Simulation summary

Calculations on the (11-20) surface of RbCrSe2 [R-3m] (5.7 Å film) with DFT-r2SCAN yield a surface energy per unit area of 0.5 J/m2.